First-principles data

formula; space group; method; interband part of Im ε(ω) at a photon energy of 0.5 eV; interband part of Im ε(ω) at a photon energy of 0.75 eV; interband part of Im ε(ω) at a photon energy of 1 eV; interband part of Im ε(ω) at a photon energy of 1.25 eV; interband part of Im ε(ω) at a photon energy of 1.5 eV; interband part of Im ε(ω) at a photon energy of 2 eV
Sc₃TiCu₂ intermetallic; P4mm, tetragonal; DFT (r2SCAN); 53; 52; 37; 23; 19; 14